Q: What does r2SCAN give for the Mn-Ni-Li compound MnNi$_{2}$Li (space group Fm$\bar{3}$m) (on the lattice of MnPd2Li)?
A: The net magnetization is 1.27 μB/atom.

Q: What does HISS give for the Sc-Ir-Ni-Pt compound Sc$_{2}$IrNi$_{2}$Pt (space group C2/c) (+2.25% shear strain between [001] and [010])?
A: The calculated bandgap is 0.00 eV.